First-principles data

With r²SCAN, we obtain for a slab cut parallel to the (001) plane of HfAg (about 13 Å thick, with Ti for the outermost Hf) (remark: doubtful) a work function of 4.05 eV.
Calculations on a neutral vacant palladium site (14-fold site) in Zr3Pd2Zn (P4mm) (24-atom cell) with r²SCAN yield a mean outward shift of the defect site's first shell of neighbours of -0.015 Å and a largest shift of a host atom of 0.050 Å.
Calculations on a free-standing 2D crystal of WMo2S5Te (Cm) (1 layer) with HSE12s (remark: doubtful) yield a hole mass (harmonic mean over directions) of 0.487 m_e.
Calculations on neutral antisite hafnium on the vanadium sublattice in HfVS4 (P-3m1) (36-atom cell, from the pure elements) with rVV10 (remark: doubtful: the cells may differ in a second way, such as a distortion that only some of them made, so their differences needn't come from the stated change) yield a formation energy of -2.28 eV.
With MS-B86bl, we obtain for the (110) surface of Rh2NiAl3 (P4/mmm) (8.4 Å film) (remark: doubtful: it includes the strain energy of another functional's geometry) a surface energy of 1.88 J/m².
With MS-B86bl, we obtain for a (001) slab of MgSnSi2O6 (C2/c) (10.3 Å film) a calculated smallest direct gap of 3.050 eV.
Calculations on aluminum-site manganese in Ti2AlC MAX phase (12.5% Mn) with r²SCAN yield a density of states within about 0.4 eV of the Fermi level of 0.439 states/eV per atom, a spin polarisation near the Fermi level of 2.63 %, a net spin moment of the cell of 4.239 μB and a largest spin moment on one atom of 4.208 μB.
With PBEsol, we obtain for neutral interstitial nickel in Pt2Ni2Cu2Al9 (P3m1) (45-atom cell, from the pure elements) a formation energy of -0.47 eV.